With PBE, we obtain for rutile titanium dioxide (P4₂/mnm, tetragonal) ((100)-plane biaxial strain: +1.5%, cell clamped out of plane) a calculated smallest direct gap of 1.825 eV. As measured, unstrained TiO2 (rutile, P42/mnm) has a smallest direct gap of 3.2 eV.
With HSE06, we obtain for SrIn2As2 (P63/mmc) (-3.6% uniaxial strain along [11-20]) a calculated smallest direct gap of 0.454 eV.